DFT results

harmonic transition-state theory on RPBE//rev-vdW-DF2 gives CH2CH(ads) → CH2C(ads) + H(ads) on the Mo(111) surface a lg(k_fwd/s⁻¹) at 200 °C of 10.0, a lg(k_fwd/s⁻¹) at 300 °C of 10.6, a lg(k_fwd/s⁻¹) at 400 °C of 11.0 and a log10(k_rev/s⁻¹) at 300 °C, per site at unit coverages of 5.9.

harmonic transition-state theory on RPBE//rev-vdW-DF2 gives *N(CH3)2 + *O → *CH3NCH2 + *OH on Ru(0001) a log10 of the forward rate constant in s⁻¹ at 200 °C, per site at unit coverages of -1.4, a log10 of the forward rate constant in s⁻¹ at 300 °C, per site at unit coverages of 1.1, a log10 of the forward rate constant in s⁻¹ at 400 °C, per site at unit coverages of 2.8 and a log10(k_rev/s⁻¹) at 300 °C, per site at unit coverages of 4.0.

harmonic transition-state theory on optB88-vdW//rev-vdW-DF2 predicts that SiH2F(ads) → SiH2(ads) + F(ads) on the Rh(211) surface (remark: the same calculation in rev-vdW-DF2 missed its lab check on barriers; a bond is so stretched that an adsorbate may be little more than its pieces; only an estimate, as no saddle converged) has a lg(k_fwd/s⁻¹) at 200 °C of 0.1, a lg(k_fwd/s⁻¹) at 300 °C of 2.2 and a lg(k_fwd/s⁻¹) at 400 °C of 3.7.

harmonic transition-state theory on optB88-vdW//rev-vdW-DF2 gives Ir(CH2CHCH2)(CH2CHCH)(a) → Ir(CH2CHCH2)(a) + CH2CHCH(a) on the iridium (211) surface (remark: the same calculation in rev-vdW-DF2 missed its lab check on barriers) a lg(k_fwd/s⁻¹) at 200 °C of 8.2, a lg(k_fwd/s⁻¹) at 300 °C of 9.1, a lg(k_fwd/s⁻¹) at 400 °C of 9.7 and a log10(k_rev/s⁻¹) at 300 °C, per site at unit coverages of 5.5.